First-principles data

CaYGaGeTe2 (R-3m), (0001) surface by r2SCAN+rVV10 → workfunction 5.9 eV